{"compound": "amorphous InGaZnO4 (cooled at 3 K/ps)", "system": "11 O atoms (those within 4 Å of the defect) at an O vacancy holding one H (charge +1; as H on metal; the missing O was bonded to 3 In; nearest metals In at 2.1 Å, In at 2.1 Å, In at 2.2 Å, Zn at 2.9 Å and Ga at 3.4 Å)", "method": "r2SCAN", "remark": "not checked against measurements; a learned potential made the glass; without the cell's charged background, about 0.2 eV higher per unit of positive charge", "average initial-state O 1s core-level binding energy shift relative to the same atoms in the defect-free structure [eV]": 0.27}